Within HSE06, rhodium on the aluminum site in α-Al2O3 (net magnetization 2 μB (q = +2), 1 μB (q = +1)) (remark: such values missed their lab check) is found to have a 0 K emission peak width (FWHM) for capture of a CBM electron by the +2 charge state of 0.68 eV.

Within HSE06 on r2SCAN geometries, an In atom (bonded to 6 O at 2.10 to 2.26 Å) in a-In–Ga–Zn–O with cation ratio In:Ga:Zn = 10:1:1 (quenched sample no. 2, free of defects) (remark: such values missed their lab check, which had only other elements; a learned potential made the glass) is found to have a ¹¹⁵In C_Q of -133 MHz.

An O atom (bonded to 1 In, 1 Ga and 2 Zn; 3.51 Å from the defect) at interstitial H (charge +1; as a hydroxyl; nearest metals Ga at 2.3 Å, Ga at 2.3 Å, Zn at 2.4 Å, Zn at 2.5 Å and In at 2.6 Å) in a-In–Ga–Zn–O with cation ratio In:Ga:Zn = 2:2:1 was studied in r2SCAN (remark: not checked against measurements; a learned potential made the glass; includes a lasting rearrangement of the glass; without the cell's charged background, about 0.2 eV higher per unit of positive charge; with the core hole its sign may differ), where its initial-state contribution to the O 1s binding energy shift from the average over O atoms in the defect-free film equals 0.12 eV and its O 1s binding energy shift in the initial-state approximation, relative to the same atom without the defect equals -0.02 eV.

an adatom of Bi on free-standing monolayer 2H-MoS2 was studied in rev-vdW-DF2 (remark: not checked against measurements), where its neutral defect formation energy relative to bulk Bi equals 2.37 eV.

Within HSE06-D3(BJ) on r2SCAN+rVV10 geometries, a vdW heterobilayer (top layer SnS2, bottom layer HfS2, 0° twist, AbC AbC stacking) (stacking written from the bottom layer up, anion sites capitalized, lattice mismatch fully accommodated by strain) (remark: not checked against measurements) is found to have an out-of-plane potential difference (top minus bottom, in vacuum) of -26.0 mV.

Within DD-PBE0, an O vacancy occupied by two H in amorphous Ga-Zn oxide with Ga:Zn = 1:1 (remark: a learned potential made the glass; not checked against measurements) is found to have a standard deviation over sites of the reaction energy per H for filling the vacancy from H2 gas, charge state 0 empty and 0 filled, Fermi level at the CBM of 0.28 eV and a standard deviation over sites of the reaction energy per H for filling the vacancy from H2 gas, charge state +2 empty and 0 filled, Fermi level at the CBM of 0.32 eV.

the splitting of surface-bound SiHCl3 into surface-bound SiHCl2 and one chlorine adatom on the molybdenum/silicon-terminated (110) face of tetragonal MoSi2 was studied in r2SCAN+rVV10//rev-vdW-DF2 (remark: not checked against measurements), where its reaction energy at infinite separation of the adsorbed species equals -0.12 eV.

The reaction C6H6N* + H2 → aniline + H* at a full inhibitor layer of aniline (bound by aniline + OH* → C6H6N* + H2O; 4.2 per nm²) on model native oxide of Cu: Cu2O(100), bridging OH coverage 5.6 per nm² (1.43 nm² supercell, gas pressure 10 Pa) was studied in transition-state theory on rev-vdW-DF2//r2SCAN+rVV10 (remark: r2SCAN+rVV10 missed its lab check on layers' densities and losses; a higher saddle may lie on the way; a lower path may exist), where its lg(r_net / s⁻¹) per site, competing pathways excluded, T = 150 °C equals -15.1, its lg(r_net / s⁻¹) per site, competing pathways excluded, T = 250 °C equals -11.6, its lg(r_net / s⁻¹) per site, competing pathways excluded, T = 350 °C equals -9.2 and its lg(r_net / s⁻¹) per site, competing pathways excluded, T = 450 °C equals -7.4.

Within ωB97M-V/C-PCM//B3LYP-D4, the aqueous reaction H2SO4 + Si(OH)3(OSi(OH)3) → Si(OH)3(OS(O)2(OH)) + Si(OH)4 (undissociated molecules at 1 mol/L in pure water, no explicit solvent) (remark: checked against only a few measurements) is found to have a Gibbs free energy change for the reaction at 25 °C of 15.3 kJ/mol.

Within transition-state theory on ωB97M-V//r2SCAN+rVV10, the reaction O-H* + SiPh(OMe)3 → O-SiPh(OMe)2* + MeOH (SiPh(OMe)3 = trimethoxy(phenyl)silane) on methylated amorphous SiO2 as a model for SiOCH, with 2.8 Si–CH3 nm⁻² and 1.4 OH nm⁻² (1.45 nm² supercell, gas pressure 10 Pa) (remark: r2SCAN+rVV10 missed its lab check on sticking probabilities; one patch of a glass that a learned potential made; the slab may have a lower form) is found to have an Arrhenius activation energy referenced to the adsorbed state at 250 °C of 1.31 eV, a log10 of the surface reaction rate constant relative to the adsorbed state, k in s⁻¹, T = 250 °C of -1.3, a log10 of the rate constant of the reverse reaction in s⁻¹ at 250 °C of -1.4 and a log10 of the reaction probability at 250 °C of -10.3.

Be on the Al site at the 180° domain boundary on the (10-10) plane in wurtzite AlN (inversion boundary IDB* with zigzag structure, defect with q = -1, periodic wall area 93 Å² per defect) was studied in r2SCAN on r2SCAN+rVV10 geometries (remark: not checked against measurements; uncorrected for its images' field, which can attract the wall), where its domain-wall binding energy of the defect (positive = bound) equals 0.160 eV and its abs(E_domain 1 − E_domain 2) of the defect equals 0.000 eV.

Within transition-state theory on rev-vdW-DF2, a single Zn adatom on bare θ-TaN(0001), ending in Ta (remark: the same calculation in r2SCAN+rVV10 missed its lab check on barriers) is found to have a single-path hopping rate in the most favorable direction at 25 °C of 3.8e+08 s⁻¹, a single-path hopping rate in the most favorable direction at 100 °C of 2.2e+09 s⁻¹, a single-path hopping rate in the most favorable direction at 250 °C of 1.7e+10 s⁻¹ and a single-path hopping rate in the most favorable direction at 400 °C of 5.2e+10 s⁻¹.

Within PBEsol ΔSCF on r2SCAN+rVV10 geometries, an N atom (in C11H24HfN3; bonded to 2 C and Hf; one of 2 alike) of reacted HfCp(NMe2)3 (split into C9H17HfN2 (on O) and C2H7N (with H from the slab, with no bond to the surface)) on amorphous HfO2 surface at a coverage of 6.7 OH per nm² (adsorbed at an areal density of 0.84/nm²) (remark: its lab check passed, but had no case like this; one small patch, and a learned potential made the glass; other products may be lower) is found to have a BE(N 1s) relative to E_vac of the surface prior to adsorption (single-line experimental calibration) of 401.51 eV.

Within rev-vdW-DF2, the fragmentation of surface-bound Al(CH3CH(CH2)CH3)3F into Al(CH3CH(CH2)CH3)2F and CH3CH(CH2)CH3 adsorbates on the aluminum-terminated (110) face of Al3Ta (remark: this method puts whole depositions too far uphill) is found to have a reaction energy at infinite separation of the adsorbed species of -0.39 eV.

Within PBE0-D3(BJ), gaseous GeMe3Cl is found to have a r(Ge-C) between the central atom and the ligand of 1.938 Å, a r(Ge-Cl) between the central atom and the ligand of 2.183 Å, an intrinsic atomic orbital charge on the central Ge of 1.07 e and a Q_Bader of the central Ge of 1.69 e.

Within LAK on r2SCAN geometries, an O atom (neighbours Ga at 1.83 Å (which has 3 O), In at 2.13 Å (5 O), In at 2.31 Å (5 O); 2.75 Å from the defect) at an O vacancy (charge +1; the missing O was bonded to 1 Ga and 2 Zn; nearest metals Ga at 1.8 Å, Zn at 2.0 Å, Zn at 2.2 Å, In at 2.9 Å and Ga at 3.4 Å) in a-In–Ga–Zn–O with cation ratio In:Ga:Zn = 5:1:3 (remark: not checked against measurements; a learned potential made the glass; this form is never the stable one in HSE06) is found to have a Fermi contact coupling A_iso of ¹⁷O of -31.4 MHz, a ¹⁷O hyperfine principal value (smallest in magnitude) of -20.9 MHz, a principal ¹⁷O HFCC (middle in magnitude) of -20.9 MHz and a largest-magnitude principal value of the ¹⁷O hyperfine tensor of -52.5 MHz.